Calculated properties

Mn3SnN (Pm-3m) was studied in HSE06, where its largest on-site spin moment equals 3.065 μB. In the lab, Mn3SnN (T1 tetragonal (c/a > 1)) shows an ordered moment of 3.5 μB (for Mn, Mn(III) site, approximate, preliminary data, neutron diffraction).
RbTmO2 (11-20) (R-3m) (3.4 Å thick film) was studied in r2SCAN, where its largest on-site spin moment equals 1.854 μB.